Calculated properties

[ωB97M(2)//PBE0-D3(BJ)] the gas-phase reaction BiCl3 + H2O → BiCl2(OH) + HCl (remark: not checked against measurements): reaction enthalpy ΔHr at T = 298 K = 51.5 kJ/mol
[r2SCAN+rVV10//rev-vdW-DF2] reaction RuCp2(g) + [AlH(CH3)2]3(g) → RuAl(s) + 2 Al(CH3)3(g) + 2 CpH(g) + 1/2 H2(g) (remark: this method missed its lab check, putting depositions too far uphill): electronic energy change of the reaction, ΔE = 0.16 eV, Gibbs free energy of reaction at 200 °C and 1 bar partial pressure of each gas = -1.80 eV, Gibbs free energy of reaction at 300 °C and 1 bar partial pressure of each gas = -2.20 eV, Gibbs free energy of reaction at 400 °C and 1 bar partial pressure of each gas = -2.59 eV
[harmonic transition-state theory on r2SCAN+rVV10//rev-vdW-DF2] loss of one H atom from adsorbed H2O to the Mo(110) surface, leaving OH* and H*, at an oxygen precoverage of 8.0 atoms per nm², supercell area of 1.12 nm² (remark: the same calculation in rev-vdW-DF2 missed its lab check on clean surfaces' barriers; the barrier may be too high, as the path starts above the reactants' lowest state; any barrier to entering the layer is left out): log₁₀ of the reaction probability per gas-surface collision at 300 °C, without blocking by the layer = -1.1
[harmonic transition-state theory on optB88-vdW//rev-vdW-DF2] breakdown of Ti(HI)NI2 already adsorbed on N/Ti-terminated TiN(100) into TiNI2* and HI* (remark: the same calculation in rev-vdW-DF2 missed its lab check on barriers; a bond is so stretched that an adsorbate may be little more than its pieces): decadic logarithm of the forward rate coefficient in s⁻¹ at 200 °C = 10.2, decadic logarithm of the forward rate coefficient in s⁻¹ at 300 °C = 10.6, decadic logarithm of the forward rate coefficient in s⁻¹ at 400 °C = 10.9